Simulation summary

| formula | system | method | remark | TS energy relative to separated reactants [eV] |
|---|---|---|---|---|
| ScF3(100) at its fivefold site | ligand transfer F* + BCl3 → Cl* + BFCl2, which hands Cl to a top Sc atom (originally bonded to 5 F), 1.62 nm² cell | RPBE//r2SCAN+rVV10 | r2SCAN+rVV10 missed its lab check on barriers; a higher saddle may lie on the way; a lower path may exist; the saddle covers only a later part of the step | 0.26 |